Formula  System  Method  Remark  Result
HfO₂, polar orthorhombic phase (Pca21)  (101)-oriented film, +2% biaxial strain  LDA  not checked against measurements  lattice parameter a 5.189 angstrom; b lattice parameter 5.077 angstrom; unit-cell parameter c 5.008 angstrom
free pair of neutral arsenic and rubidium atoms  for the lowest state found, signed by the polarity of the rubidium end  scalar-relativistic r2SCAN  -  dipole at 2.2 Å internuclear separation 7.20 D; dipole at 2.4 Å internuclear separation 7.58 D; dipole at 2.6 Å internuclear separation 8.50 D; dipole at 2.8 Å internuclear separation 9.38 D
the reaction C2H5* → C2H4* + H* on Ru(10-11)  -  harmonic transition-state theory on optB88-vdW//rev-vdW-DF2  the same calculation in rev-vdW-DF2 missed its lab check on barriers  decadic logarithm of the forward rate coefficient in s⁻¹ at 200 °C 10.6; decadic logarithm of the forward rate coefficient in s⁻¹ at 300 °C 11.0; decadic logarithm of the forward rate coefficient in s⁻¹ at 400 °C 11.3; log10 k_b (s⁻¹ per site, unit coverages) at 300 °C 6.8
monoclinic ZrO₂, space group P21/c, doped with neodymium (6.25% of cation sites) and containing 1.56% compensating oxygen vacancies  zero pressure, one Zr₃₀Nd₂O₆₃ SQS  r2SCAN+rVV10  -  average Bader charge of Nd 2.20 e; average Bader charge of Zr 2.68 e; average Bader charge of O -1.34 e
the reaction SiCl2I2* → SiCl2I* + I* on Si-terminated tetragonal MoSi2(112)  -  harmonic transition-state theory on rev-vdW-DF2  this method missed its lab check on barriers; an adsorbate has partly split  decadic logarithm of the forward rate coefficient in s⁻¹ at 200 °C 10.9; decadic logarithm of the forward rate coefficient in s⁻¹ at 300 °C 11.2; decadic logarithm of the forward rate coefficient in s⁻¹ at 400 °C 11.4
gas-phase reaction GaF3(PH3) → GaF3 + PH3  -  PBE0-D3(BJ)  -  R(Ga-P_LG) in the reactant, LG = leaving group 2.476 angstrom; summed Wiberg-Mayer bond order to the departing ligand 0.55; relaxed bond stiffness (inverse compliance) of the bond being cleaved 75 N/m; atoms-in-molecules (AIM) charge on the leaving ligand in the reactant 0.23 e; ΔE_elec for dissociation into unrelaxed fragments 130 kJ mol⁻¹
non-crystalline Al₂O₃ layer over a non-crystalline InGaZnO₄ underlayer  O atom (bonded to 1 H at 0.99 Å, 1 Ga at 1.90 Å and 1 Zn at 1.99 Å; bonded to the added H; 2.2 Å into the amorphous InGaZnO4 from the interface) at a Ga vacancy with added 2 H (charge +1; 2.0 Å into the amorphous InGaZnO4 from the interface) in a stack  HSE06 ΔSCF  atoms' shifts narrowly missed their lab check; one small model of the interface; includes a wider rearrangement of the stack; a lower structure may be missing  O 1s chemical shift relative to the same atom in the absence of the defect 1.91 eV
polar orthorhombic (Pca21) HfO2 with Gd on 12.5% of the cation sites and compensating vacancies on 3.12% of the O sites  (001) film at 0% biaxial strain, one quasi-random Hf28Gd4O62 cell, single domain, axis 1 the long one and 3 along the polarization as counted from fluorite  GGA-PBEsol  not checked against measurements  piezoelectric coefficient e33 -0.78 C/m2; piezoelectric coefficient e31 -0.23 C/m2; piezoelectric coefficient e32 -1.02 C/m2; piezoelectric coefficient e15 0.20 C/m2; piezoelectric coefficient e24 0.67 C/m2
Cl-terminated Si(001)-2×1 (except at the reaction site)  reaction SbH3(g) → SbH2* + H* (dissociative adsorption) at the two atoms of one dimer (bare Si and bare Si), calculated in a cell of 2.36 square nanometers  r2SCAN+rVV10  -  TS bond length of the new Sb-Si bond 2.60 angstrom; TS bond length of the new H-Si bond 2.27 angstrom; saddle-point distance R(Sb···H) of the bond broken in the reaction 1.79 angstrom; lower bound for the imaginary frequency ν‡ at the saddle point 755 cm-1
amorphous gallium-zinc oxide (5:1 Ga:Zn)  H atom (neighbours Ga at 1.57 Å (which has 3 O), Zn at 1.96 Å (3 O); nearest O at 2.47 and 2.67 Å; H at 2.12 Å) at an O vacancy holding two H (charge +1; as two H on metals; the missing O was bonded to 2 Ga and 2 Zn; nearest metals Ga at 2.0 Å, Zn at 2.0 Å, Zn at 2.3 Å, Ga at 2.4 Å and Ga at 3.3 Å)  r²SCAN  a learned potential made the glass; this form is never the stable one in HSE06  ¹H Fermi contact hyperfine coupling 72.8 MHz; ¹H HFCC (smallest-magnitude principal component) 67.6 MHz; ¹H HFCC (intermediate-magnitude principal component) 69.3 MHz; ¹H A-tensor principal value (largest by absolute value) 81.5 MHz
3C-SiC  H–H defect pair (Hᵢ–Hᵢ), energetically preferred configuration in each charge state  HSE  the pair may not be bound; not checked against measurements  ΔE_form at ε_vol = -1.5% (hydrostatic), q = +2, E_F at VBM 96 meV; ΔE_form at ε_vol = +1.5% (hydrostatic), q = +2, E_F at VBM -100 meV; E_f(ε) − E_f(0) for charge state q = +2 with E_F at the VBM, biaxial strain ε = +2% in the (001) plane, most favorable orientation 112 meV; strain-induced shift in formation energy for the lowest-energy defect orientation, uniaxial stress along [110], -1% strain, q = +2, E_F = E_VBM 143 meV; strain-induced shift in formation energy for the lowest-energy defect orientation, uniaxial stress along [110], +1% strain, q = +2, E_F = E_VBM -13 meV
Si₄₆N₃₂C₂₆H₂₈ model of a-SiCN:H at 21 at% H  reaction Si-H + H2O → Si-OH + H2 of one molecule with one Si-H bond, scission of one typical 1.48 Å bond, first shell of attacked Si: 1 H + 1 N + 2 C, of departing H: 1 Si  rev-vdW-DF2 on r2SCAN+rVV10 geometries  barely checked against measurements; the glass is a bond-switching model; this glass's gap and easiest reactions may be those of defects; probably about 0.2 eV too low, to judge by coupled cluster on molecules  TS energy (relative to the isolated molecule and bare glass) 1.27 eV; E_a (from the molecule's lowest state next to the bond) 1.73 eV